First-principles data

5-atom Pd cluster on θ-TaN(0001) terminated by one monolayer of NH in the next N positions, lowest-lying isomer found, unreacted with the support / r2SCAN+rVV10 (remark: this method missed its lab check; rests on an intact structure that is metastable against reacting with the surface; the program warned about an electronic state; the slab's magnetism may be an artefact; an idealized termination) / energy to split into adsorbed clusters of 3 and 2 atoms 2.84 eV
beta-Ga2O3, Cl–N complex (ClO–NO), charge +1, spin 1/2, on the O site with 3 Ga at a mean 1.91 Å and the O site with 3 Ga at a mean 1.87 Å, about C1 symmetry, nucleus: Ga with 3 O at 1.83 to 1.86 Å and 1 N at 1.89 Å, 1.89 Å from the atom with the most spin / r2SCAN on HSE06 geometries (remark: the isotropic part lacks core polarization; in a test radical the isotropic part was over 25% off the all-electron value) / isotropic ⁶⁹Ga hyperfine coupling a -126 MHz / axial ⁶⁹Ga hyperfine coupling b (A∥ = a + 2b) 3.09 MHz
one additional S atom incorporated in an amorphous TaN matrix, ensemble average over cells / r2SCAN (remark: not checked against measurements; the glass itself settled at a site, which makes this unsure; a most stable site has a host atom moved to another place, and a lower one may have been missed; a cell of the glass isn't fully settled; a learned potential made the glass) / zero-point correction to the solution energy at the most stable site (from triplet S2 gas) 0.04 eV
(-111) facet of monoclinic HfO2, bare before replacement of O by 2 Cl at 3.1 nm⁻², recoil ejection of HfCl from the surface, HfCl (bridging ligands included) kicked normal to and out of the surface, 4 Hf-O, 1 Hf-Cl and 1 Cl-Hf bonds to the surface, Hf lying 2.33 Å below the top atom, 1.31 nm² lateral cell, 0 K / RPBE on r2SCAN geometries (remark: not checked against measurements) / frozen-atom removal energy (to take neutral HfCl far away with every atom frozen) 17.18 eV
the gas-phase dissociative ionization e⁻ + BCl3(PMe3) → BCl2(PMe3)⁺ + Cl + 2 e⁻ / CCSD(T)//ωB97X-D3(BJ) (remark: not checked against measurements) / thermochemical threshold energy at 0 K 10.02 eV
cubic GaSb, Cr replacing Ga (CrGa), charge-state-specific ground-state geometry / HSE06 (remark: not checked against measurements) / lowest principal value of the elastic dipole (positive if it expands the crystal) (charge -1, Fermi level at the valence band top) -1.9 eV / middle principal value of the elastic dipole (positive if it expands the crystal) (charge -1, Fermi level at the valence band top) 2.9 eV / highest principal value of the elastic dipole (positive if it expands the crystal) (charge -1, Fermi level at the valence band top) 2.9 eV
cyclo[CH(O)CHCHCH2CHCH]* + O* → cyclo[CH(O)CHCHCHCHCH]* + OH* on Rh(100) / r2SCAN+rVV10//rev-vdW-DF2 (remark: the same calculation in rev-vdW-DF2 missed its lab check) / activation barrier from the separately adsorbed reactants 1.10 eV
O-covered ZrN(100) at a coverage of 14.3 O atoms/nm², starting from the clean surface, removal of one surface atom as ZrO2(g), in-plane supercell area: 0.84 nm2 / RPBE//r2SCAN+rVV10 (remark: not checked against measurements; a rebuilt layer, which a real surface needn't reach; an upper bound; the slab may be too thin) / removal energy (at the easiest site found, with any ligands taken from the surface) 6.45 eV